DFT results

A free-standing 2D crystal of Re$_2$SSe$_3$ (on the lattice of W2SSe3) was studied in r2SCAN meta-GGA, where its density of states N(E) averaged over approximately E$_F$ ± 0.2 eV equals 0.323 states/eV per atom.

Within LAK, Ta$_2$Nb$_2$CN$_3$ (P4/mmm) (at 8 GPa) is found to have a density of states N(E) averaged over approximately E$_F$ ± 0.2 eV of 0.460 states/eV per atom.

Within r²SCAN+rVV10, ZrMoSTe3 (P3m1) (remark: doubtful) is found to have a density of states N(E) averaged over approximately E$_F$ ± 0.2 eV of 0.251 states/eV per atom.

Within PBE+rVV10L, rutile vanadium dioxide (+2.4% biaxial strain in the (110) plane) is found to have a density of states N(E) averaged over approximately E$_F$ ± 0.2 eV of 0.545 states/eV per atom, a spin polarization near the Fermi level of 98.24 % and a largest local magnetic moment (spin contribution) of 1.091 μB.